Simulation summary

crystal & symmetry & system & method & remark & result \\
\hline
TlCdSbBr6 & P312 & neutral H interstitial, 27-atom cell, from the pure elements & DFT-r2SCAN & - & formation energy 1.6 eV \\
Ca3Ga3GePd2(10-10) surface & P-62m, no. 189 & 12.6 Å slab & HSE12 & - & computed band gap Eg 0.0 eV \\
AgInSe2 & - & (11-20)-cut slab, ~9 Å thick, indexed on the ordered crystal's axes, outermost Se replaced by Te & DFT-HSE06 & - & IP 5.8 eV \\
Mg4Au5Cu & P4/mmm & - & PET-OMat-S (machine-learned potential) & - & formation enthalpy -0.5 eV/atom \\
KMnTe2(100) surface & I-4m2, no. 119 & 4.3 Å slab & TM & - & electronic density of states near the Fermi level (within about 0.2 eV) 0.289 states/eV per atom; DOS spin polarization near EF 96.90 %; largest atomic spin magnetic moment 3.857 μ_B \\
ordered AlP0.2As0.2Sb0.6 & R3m, no. 160 & - & DFT-PBEsol & - & hole conductivity effective mass (directional harmonic mean) 0.214 m_e; modulus of rigidity (Hill average) 32.73 GPa; polycrystalline Young's modulus (Hill) 83.26 GPa; elastic stiffness coefficient c11 109.0 GPa; elastic stiffness coefficient c12 37.83 GPa \\
ordered Sn0.1Ge0.3Si0.6 & I-4m2, no. 119 & B_Si defect (next to 2 Ge and 2 Si), 1 in every 30 substituted & DFT-r2SCAN & - & lattice parameter along the a axis 3.937 Å; c 28.09 Å; average nearest-neighbor distance at the 4-coordinate dopant site 2.118 Å; relative change in mean atomic volume -1.705 % \\
B2CoCr2(101) surface & P4/mbm, no. 127 & 7.8 Å slab & HISS & doubtful & electron affinity (EA) 3.7 eV \\